Computed values

* tetragonal HZO (HfZrO<sub>4</sub>) in P-4m2, magnesium replacing hafnium (Mg<sub>Hf</sub>): r²SCAN, against HSE06's band edges donor ionization energy ΔE<sub>D</sub> from the conduction band edge 5.30 eV, defect acceptor level above the valence band edge 1.48 eV, deepest defect transition level, from the nearer of the VBM and CBM 1.48 eV
* V2O5 in Pnma, Ge on V's site: r²SCAN+rVV10, against HSE06's band edges donor ionization energy ΔE<sub>D</sub> from the conduction band edge 1.68 eV, defect acceptor level above the valence band edge 2.50 eV, deepest defect transition level, from the nearer of the VBM and CBM 1.68 eV
* rhombohedral CdGaSbTe in R3m, lithium in an interstitial position (Li<sub>i</sub>): a hydrogen-like model (on r²SCAN+rVV10's band mass) (remark: a hydrogen-like estimate) donor ionization energy ΔE<sub>D</sub> from the conduction band edge 0.00 eV, deepest defect transition level, from the nearer of the VBM and CBM 0.00 eV
* orthorhombic Ca<sub>5</sub>Ga<sub>6</sub>O<sub>14</sub> in Cmc2<sub>1</sub>, magnesium in an interstitial position (Mg<sub>i</sub>): r²SCAN, against HSE06's band edges donor ionization energy ΔE<sub>D</sub> from the conduction band edge 1.03 eV, deepest defect transition level, from the nearer of the VBM and CBM 1.03 eV